With LAK, we obtain for HfGeN₂ (space group P4/mmm, tetragonal) an E_f of -0.45 eV per atom.
Calculations on Mg₄Cu₃O₇ (space group R3̄m, rhombohedral) with DFT (PBEsol) (remark: doubtful: it includes the strain energy of another functional's geometry) yield an E_f of -1.75 eV per atom.
Calculations on CrTa2CN2 (space group Imm2) with DFT (PBEsol) yield an E_f of -0.79 eV per atom.
Calculations on WTeO₆ (space group P2₁, monoclinic) with DFT (PBEsol) yield an E_f of -1.53 eV per atom.
Calculations on Sc3BN4 (space group P21/m) with DFT (PBEsol) yield an E_f of -1.52 eV per atom.
Calculations on ThSb2 (space group P4/nmm) with PET-OMat-S (machine-learned potential) yield an E_f of -0.77 eV per atom.
With DFT (PBE), we obtain for SnZr₂Te₆ (space group P3̄m1, trigonal) (remark: doubtful: it includes the strain energy of another functional's geometry) an E_f of -0.61 eV per atom.
With PBE+D3(BJ), we obtain for ordered WSe₁.₅Te₀.₅ (space group P6̄m2, hexagonal) (P3m1 chemical order, 15% hetero-pairs) an E_f of -0.41 eV per atom.